Crystal; Symmetry; System; Theory; Result
triclinic CoRh3As4P4; No. 1; -; DFT-HSE06; "onset of strong absorption (10 per μm) 1.594 eV; reflectance at 589 nm 43.42 %; refractive index at 589 nm 4.632; extinction coefficient at 589 nm 1.014; refractive index at 193 nm 1.845; extinction coefficient at 193 nm 2.519"
monoclinic Te3SeO8; No. 6; -; RS-DDH; "onset of strong absorption (10 per μm) 5.407 eV; reflectance at 589 nm 12.37 %; refractive index at 589 nm 2.085; extinction coefficient at 589 nm 0.000; refractive index at 193 nm 2.906; extinction coefficient at 193 nm 1.024"
monoclinic CuAlBr4; No. 5; -; DFT-HSE06; "onset of strong absorption (10 per μm) 5.295 eV; reflectance at 589 nm 9.910 %; refractive index at 589 nm 1.919; extinction coefficient at 589 nm 0.000; refractive index at 193 nm 2.245; extinction coefficient at 193 nm 0.422"
rhombohedral CaSnGeP2; No. 160; -; DFT (LDA); "onset of strong absorption (10 per μm) 0.855 eV; reflectance at 589 nm 47.07 %; extinction coefficient at 589 nm 1.587; refractive index at 193 nm 0.649; extinction coefficient at 193 nm 2.088"
Ca2Pb4Se3S3; Pmmm; -; DFT-PBEsol; "onset of strong absorption (10 per μm) 1.904 eV; reflectance at 589 nm 41.88 %; refractive index at 589 nm 4.519; extinction coefficient at 589 nm 0.801; refractive index at 193 nm 1.034; extinction coefficient at 193 nm 2.125"
rhombohedral CuNO3; No. 167; substitutional silver on the copper site, substitution level 1/8; MS1; "onset of strong absorption (10 per μm) 0.941 eV; reflectance at 589 nm 44.60 %; refractive index at 589 nm 1.452; extinction coefficient at 589 nm 2.115; refractive index at 193 nm 1.459; extinction coefficient at 193 nm 0.760"
orthorhombic InGaTe3; No. 36; -; HSEsol; "onset of strong absorption (10 per μm) 1.894 eV; reflectance at 589 nm 36.76 %; refractive index at 589 nm 3.929; extinction coefficient at 589 nm 0.745; refractive index at 193 nm 1.400"
monoclinic Ba2N6BrCl; No. 6; -; mBEEF; "onset of strong absorption (10 per μm) 5.009 eV; reflectance at 589 nm 9.814 %; refractive index at 589 nm 1.912; extinction coefficient at 589 nm 0.000; refractive index at 193 nm 0.925; extinction coefficient at 193 nm 0.974"
ilmenite NiTiO3; R-3; -; DFT-HSE06; "onset of strong absorption (10 per μm) 4.326 eV; reflectance at 589 nm 15.88 %; refractive index at 589 nm 2.325; extinction coefficient at 589 nm 0.000; refractive index at 193 nm 2.276; extinction coefficient at 193 nm 1.067"
monoclinic Na3AgAl2B2S8; No. 5; -; DFT-r2SCAN; "onset of strong absorption (10 per μm) 4.250 eV; reflectance at 589 nm 16.14 %; refractive index at 589 nm 2.343; extinction coefficient at 589 nm 0.000; refractive index at 193 nm 2.617; extinction coefficient at 193 nm 1.629"
β-MgMoO4; -; substitutional zinc on the magnesium site (site 2 of 2), substitution level 1/4; EV93; "onset of strong absorption (10 per μm) 4.033 eV; reflectance at 589 nm 13.74 %; refractive index at 589 nm 2.178; extinction coefficient at 589 nm 0.000; refractive index at 193 nm 2.109; extinction coefficient at 193 nm 0.814"
In5Sb2PS3; Pmm2; -; DFT-HSE06; "onset of strong absorption (10 per μm) 2.499 eV; reflectance at 589 nm 25.54 %; refractive index at 589 nm 3.021; extinction coefficient at 589 nm 0.246; refractive index at 193 nm 1.723; extinction coefficient at 193 nm 2.045"
orthorhombic CuAgHgSiSe2Te2; No. 39; -; DFT-r2SCAN; "onset of strong absorption (10 per μm) 1.603 eV; reflectance at 589 nm 33.98 %; refractive index at 193 nm 1.887; extinction coefficient at 193 nm 1.782"
monoclinic KAlSe2; No. 15; -; SCAN; "onset of strong absorption (10 per μm) 4.309 eV; reflectance at 589 nm 12.96 %; refractive index at 589 nm 2.125; extinction coefficient at 589 nm 0.000; refractive index at 193 nm 2.509; extinction coefficient at 193 nm 1.603"
monoclinic ZrTi2Pd3GeSi2; No. 8; -; DFT-PBEsol; "onset of strong absorption (10 per μm) 1.507 eV; reflectance at 589 nm 59.86 %; refractive index at 589 nm 5.177; extinction coefficient at 589 nm 3.665; refractive index at 193 nm 1.353; extinction coefficient at 193 nm 2.672"
monoclinic CsRb2Au3Sb2; No. 12; -; DFT-PBEsol; "onset of strong absorption (10 per μm) 1.674 eV; reflectance at 589 nm 43.73 %; refractive index at 589 nm 3.977; extinction coefficient at 589 nm 1.872; refractive index at 193 nm 1.179; extinction coefficient at 193 nm 1.380"